Calculated properties

- C14H12N2S4 in P-1, at 2 GPa: PBEsol+D3(BJ) calculated minimum direct energy gap 0.697 eV
- La2MnZnAs2S2 in P-4m2, +1% biaxial strain in the (100) plane: HSEsol largest atomic spin magnetic moment 4.237 Bohr magnetons
- B4P3As in I-42m, under uniaxial strain of -3% in the [001] direction: PBEsol (remark: without LO-TO splitting) highest optical phonon frequency at Γ 820 cm^-1
- C10H4N2S2 in P-1, at 4 GPa: GLLB-SC CBM effective mass 1.91 m_0
- Cu4In3Bi in Pmm2: r²SCAN+SOC calculated bandgap energy 0.00 eV
- TaBi2PO10 in Fmmm, at 8 GPa: r²SCAN unit-cell edge length a 6.876 Å, cell length b 7.618 Å, lattice parameter c 12.57 Å, ρ 7.968 g/cm³, mean distance to the closest neighbouring atom 1.832 Å, average distance from the Bi site to its 6 nearest neighbors 2.014 Å
- TiSnTaS6 in R3, biaxially strained by +0.8% in the (0001) plane: r²SCAN+D3(BJ) volume 21.4 Å3/atom
- CsAgC2 in P4_2/mmc: r²SCAN+D3(BJ) ΔH_f 0.31 eV atom⁻¹
- KVSe2 in P6_3/mmc, in the KNbSe2 lattice: r²SCAN elastic modulus C33 110.7 GPa, elastic modulus C44 30.12 GPa, VRH Poisson's ratio 0.199, polycrystalline longitudinal sound velocity 4.463 km/s, aggregate shear-wave velocity V_S 2.736 km/s, Debye temperature (elastic) 316.4 K
- arsenic triselenide in C2/m, at 1.5 GPa: MS-B86bl CBM effective mass 0.15 m_0; vs experiment: As2Se3 (phase not stated) at ambient pressure: electron mass 0.36 m_e
- TiNi5 in F-43m: PBEsol density of states N(E) averaged over approximately E_F ± 0.2 eV 1.167 states/eV per atom
- BaPtBiO6 in P-31m: PBEsol energy relative to the ordered P312 structure 24.83 meV/atom
- Pd6Si in P4/mmm: PBEsol ΔH_f -0.36 eV atom⁻¹
- Sr2FeCuO4 in C2/m, at 3 GPa: r²SCAN largest atomic spin magnetic moment 2.589 Bohr magnetons
- FeIr6Cu in P4/mmm, under uniaxial strain of -3.6% in the [110] direction: HSE06 calculated bandgap energy 0.00 eV
- Ca3Sc2O6 in I4/mmm: MACE-MPA-0+D3(BJ) (machine-learned potential) frequency of the lowest Γ-point optical mode (negative values denote imaginary frequencies) -108.5 cm^-1
- MgAg2SiS2Se2 in C2: PET-MAD-S 1.6 (machine-learned potential) frequency of the lowest Γ-point optical mode (negative values denote imaginary frequencies) 41.85 cm^-1
- K6OSe2 in P-3m1: LDA hole eff. mass (directional harmonic avg.) 1.059 m_0, median optical transition energy 5.022 eV
- B2 RhFe in Pm-3m: SevenNet-l3i5 (machine-learned potential) elastic modulus C11 166.6 GPa, elastic modulus C12 185.2 GPa, elastic modulus C44 87.54 GPa
- ordered ScNbFeSi0.5Ge1.5 in Cm, biaxially strained by +0.75% in the (100) plane: PET-MAD-S 1.6 (machine-learned potential) strain energy 1.288 meV/atom, mean in-plane stress σ_∥ (positive = tensile) 1.711 GPa
- Mg2La3AlO8 in Amm2: PBEsol ΔH_f -2.91 eV atom⁻¹
- Ru2Co5Ni in I4/mmm: PBEsol magnetization M 0.74 μB/atom
- ordered In0.5Ga1.5AsBi in Pmm2: N12 ΔH_f -0.04 eV atom⁻¹
- Co2Cu3Al4 in Pmmm: EAM (force field) frequency of the lowest Γ-point optical mode (negative values denote imaginary frequencies) -44.95 cm^-1